Calculated properties

LDA gives Cu2CdSnSTe3 (Cm, No. 8) (at 1 GPa) a D(E) averaged from about 0.2 eV below to about 0.2 eV above E_F of 0.065 states/eV per atom.
rVV10 predicts that montroydite (HgO) (Pnma) (+1% biaxial strain in the (001) plane) has a lowest q = 0 optical phonon frequency ν_opt (minus sign if imaginary) of 36.58 1/cm.
PET-MAD-S 1.6+D3(BJ) (machine-learned potential) gives SrMgNBr (R-3m, No. 166) an incompressibility of 63 GPa.
MACE-MPA-0+D3(BJ) (machine-learned potential) predicts that KLi2Bi (Pmmn, No. 59) has a cell volume per atom of 27.4 Å3/atom.